Calculated properties

| Crystal | Theory | Remark | Reaction energy relative to isolated adsorbed species, without coadsorbate interactions [eV] |
|---|---|---|---|
| Ta(C2H5)F4* → Ta(C2H4)F4* + H* on the Al-terminated Al3Ta(110) surface | rev-vdW-DF2 | this method puts whole depositions too far uphill | 0.28 |
| the reaction MoO2I2* + H* → MoO2I* + HI* on Mo(110) | r²SCAN+rVV10//rev-vdW-DF2 | this method puts whole depositions too far uphill; a bond is so stretched that an adsorbate may be little more than its pieces | 2.36 |